a parallel bilayer of InSe sliding from AbbA BccB to AbbA CaaC stacking, at +1% biaxial strain, sites lettered from the bottom, anions in capitals | rev-vdW-DF2 (remark: not checked against measurements; sensitive to the choice of valence shells) | γ_DW (shear, Frenkel-Kontorova) 0.645 eV/nm | tensile domain wall energy (Frenkel-Kontorova model) 1.052 eV/nm | tensile domain wall thickness in the FK model 5.34 nm
parallel-stacked bilayer WSe2 along the AbA BcB → AbA CaC sliding path, under a vertical pressure of 1 GPa, sites lettered from the bottom, anions in capitals | DFT-LDA (remark: not checked against measurements) | γ_DW (shear, Frenkel-Kontorova) 1.255 eV/nm | tensile domain wall energy (Frenkel-Kontorova model) 1.954 eV/nm | tensile domain wall thickness in the FK model 5.06 nm